Compound  System  Functional  Remark  Result
free-standing (001) slab of polar orthorhombic (Pca21) Hf0.5Zr0.5O2 with 6 cation layers  polar axis c, Hf and Zr in alternating planes, 1×2 cell, with 2 OH⁻ on the positive face and 2 H⁺ on the negative face, doped with 1 Be for Hf and 1 O vacancy per 53 Å² cell, dopants in the outermost cation layer at the negative face  r2SCAN on r2SCAN+rVV10 geometries  not checked against measurements; includes a lasting rearrangement of the host  solution energy (taking up wurtzite BeO and giving off monoclinic HfO2) 0.040 eV per Be
a free-standing (100) film of 6 cation layers cut from polar orthorhombic (Pca21) ZrO2  polar axis c, 1×2 cell, bare, doped with 1 Be for Zr and 1 O vacancy per 51 Å² cell, dopants in the outermost cation layer  LDA on r2SCAN+rVV10 geometries  not checked against measurements  solution energy (taking up wurtzite BeO and giving off monoclinic ZrO2) 0.260 eV per Be; change on doping in the vacuum-level step (face near the dopants minus far face) 0.06 eV
vacuum-separated HfO2 (001) slab containing 6 cation layers and constructed from the monoclinic structure (space group P21/c)  2×1 cell, bare, 1 Be on Hf sites and 1 O vacancy per 53 Å² cell, dopants in the outermost cation layer  r2SCAN+rVV10  not checked against measurements  solution energy (taking up wurtzite BeO and giving off monoclinic HfO2) 0.466 eV per Be; change on doping in the vacuum-level step (face near the dopants minus far face) -0.20 eV